We ran rev-vdW-DF2 on Ir(MeCp)(cod) adsorbed on Ir(111) precovered with 1.2 (MeCp) per nm² (1.61 nm² cell, cod: 1,5-cyclooctadiene) and found that its maximum Ir-C bond length within the adsorbate is 2.31 Å and its longest C–C bond in the adsorbed species is 1.54 Å.